Within DFT (r2SCAN), orthorhombic Si8O17 (space group Pmm2) is found to have a formation energy from the elements of -2.85 eV atom⁻¹. Within DFT (r2SCAN), hexagonal CsLaAu2Sb2 (space group P6_3/mmc) is found to have an elastic shear modulus of 21 GPa and a tensile modulus of 54 GPa. cubic Mg4As2Te (space group Fd-3m) (carriers: holes) was studied in hybrid DFT (HSE06), where its HSE06 hole effective mass along the lightest direction equals 0.81 m0, its m_h* in the heaviest direction (HSE06) equals 0.81 m0, its assured valence-band density of states effective mass at the HSE06 level equals 1.09 m0, its valence-band N_v*K* at the HSE06 level equals 1.6, its assured valence-band Fermi surface complexity factor N_v*K* from HSE06 equals 1.6 and its smallest HSE06-calculated vertical energy distance from the hole band to the next band near the VB edge equals 0.00 eV. Within DFT (r2SCAN), tetragonal BaCu2O2 (space group I4_1/amd) is found to have a density ρ of 5.98 g cm⁻³, an energy relative to competing phases of -4 meV/atom and a cohesion energy of 4.60 eV atom⁻¹. triclinic Gd12Mg3Al10Si6O48 (space group P1) was studied in DFT (r2SCAN), where its elastic shear modulus equals 86 GPa and its tensile modulus equals 219 GPa. tetragonal ScPO4 (space group I4_1/a) was studied in DFT (r2SCAN), where its bulk modulus equals 188 GPa. Within DFT (r2SCAN), the (100) surface of Ho5Pt4 (space group Pnma) is found to have an E_surf of 1.16 J/m^2. The (131) surface of Ho3Er2Se6 (space group C2/m) was studied in r2SCAN+rVV10, where its WF equals 2.83 eV. Within DFT (r2SCAN), tetragonal Zr32BC24N7 (space group P4/mmm) is found to have an energy relative to competing phases of 14 meV/atom. Within DFT (r2SCAN), the B2 YRh (110) surface (space group Pm-3m) is found to have an E_surf of 1.41 J/m^2. Within DFT (r2SCAN), tetragonal Ta2RuAu (space group P4/nmm) is found to have a density ρ of 16.35 g cm⁻³, an energy relative to competing phases of 48 meV/atom, a cohesion energy of 6.65 eV atom⁻¹ and a density of states at the Fermi energy of 0.59 per eV per atom. monoclinic Sr2Mg3Se5 (space group P2/m) was studied in r2SCAN+rVV10, where its elastic shear modulus equals 20 GPa and its tensile modulus equals 51 GPa. Within DFT (r2SCAN), cubic YCu7O12 (space group Im-3) is found to have a magnetic moment of 0.00 μ_B/atom. the cubic Rh2ZnIn (110) surface (space group Fm-3m) was studied in r2SCAN+rVV10, where its WF equals 4.70 eV. bismuthinite (Bi2S3) (space group Pnma) was studied in r2SCAN+rVV10, where its density ρ equals 6.81 g cm⁻³, its energy relative to competing phases equals -83 meV/atom and its cohesion energy equals 3.32 eV atom⁻¹. As measured, it has a density of 6.78 g/cm³ (orthorhombic, 298 K) and a cohesive energy of 1393.7 kJ/mol (298.15 K, enthalpy of atomisation at 298 K). tetragonal B5AsP4 (space group I-4m2) was studied in r2SCAN+rVV10, where its bulk modulus equals 166 GPa. Within the study of a defect in HSE06 (in r2SCAN's lattice), K replacing Ba in rhombohedral Ba2InPaO6 (space group R-3) is found to have a donor level below the CBM (HSE06) of 4.93 eV, a defect acceptor charge transition level (CTL) relative to E_V from the HSE06 hybrid functional of 0.30 eV and a depth of the deepest CTL from the closest band edge (HSE06 hybrid functional) of 0.30 eV. An O interstitial in orthorhombic Sr3PbMn4O10 (space group Pmn2_1) was studied in r2SCAN+U, where its single-atom oxygen binding energy in the host equals 1.31 eV, its volume change on inserting one O atom equals -0.3 Å³, its M_tot(host cell + one O atom) − M_tot(host cell) equals 0.00 μ_B and its abs(ΔV) for one added O atom equals 0.3 Å³. Within DFT (r2SCAN), Hf7Sn4C5 (space group P-3m1) (no spin) is found to have a cell volume per atom of 16.6 A^3/atom. Within the study of doping limits (r2SCAN+rVV10, against HSE06's band edges), monoclinic BeSb2 (space group C2/c) is found to have a p-type pinning level E_pin − E_VBM of -0.65 eV and an n-type Fermi-level limit below E_C of -0.40 eV. Within r2SCAN+rVV10, tetragonal Na3LiBa4Te4F4 (space group P-42m) is found to have a magnetic moment of 0.00 μ_B/atom. tetragonal TaWSn (space group P4/nmm) was studied in DFT (r2SCAN), where its cell volume per atom equals 18.7 A^3/atom. monoclinic Sr9Fe5WO21 (space group C2/m) was studied in r2SCAN+U, where its weight fraction released as O2 in the first step equals 1.5 %. SrMgPt (space group P4/nmm) was studied in DFT (r2SCAN), where its magnetic moment equals 0.00 μ_B/atom.